First-principles data

compound, system, method, remark, optical effective mass of electrons m*_opt [m_0], unscreened free-carrier plasma energy [eV]
"heavily hafnium-doped GaN (P63mc, 6.25% of the gallium replaced, 2.7×10²¹ dopant atoms/cm³)", "neutral dopants in a periodic supercell, undoped r2SCAN lattice parameters, without SOC", HSE06 on r2SCAN geometries, "this method missed its lab check; the mass is rough, as the band is strongly mixed", 0.669, 2.38
InSb (F-43m) with S on 3.12% of the Sb sites (4.5×10²⁰ cm⁻³), "periodic array of neutral dopants, at the undoped r2SCAN+rVV10 lattice, no spin-orbit coupling", HSE06 on r2SCAN geometries, this method missed its lab check; the sampled k-points may miss some valleys, 0.180, 1.86